Simulation summary

r2SCAN on r2SCAN+rVV10 geometries predicts that a Cl atom (in C2H5Cl3Ta; bonded to Ta; accepting an H bond from O; one of 3 alike) of the adsorbed product of the step O-TaCl4* + BEt3 → O-TaEtCl3* + BEt2Cl (earlier: TaCl5 binds at O-H and loses Cl as HCl) on α-cristobalite SiO2(101) with 4.9 single silanols per nm² (coverage 0.61 per nm²) (remark: the product may have lower forms) has a Cl Bader charge (ground state) of -0.58 e, a QTAIM charge of Cl in the presence of the core hole, including the hole's charge of 0.07 e, an adsorbate's uptake of Bader electrons in response to core ionisation (overstates the charge transfer) of 0.14 and a range of initial-state Cl 2p3/2 core-level shifts among like atoms (max − min) of 0.25 eV.